We ran PET-OMAD-S+D3(BJ) (machine-learned potential) on Ba2ZrTiO6 (space group P4mm) (external pressure of 6 GPa) and found that its enthalpy relative to the Pmm2 phase is -11.06 meV atom⁻¹.

We ran r2SCAN on Na2TaNbO6 (space group Fm-3m) (external pressure of 12 GPa) and found that its enthalpy relative to the Pmm2 phase is 2.56 meV atom⁻¹.